DFT results

compound	system	theory	remark	⁴³Ca Fermi-contact hyperfine constant [MHz]	anisotropic ⁴³Ca hyperfine constant b (A∥ = a + 2b) [MHz]
2H-aluminum nitride	Ca_Al-Ca_Al, charge +1, spin 3/2, about C1 symmetry, nucleus: Ca with 5 N at 2.16 to 2.73 Å, part of the defect, 2.28 Å from the atom with the most spin	HSE06	the ground state is unsure; the isotropic part lacks core polarization	-7.48	-2.62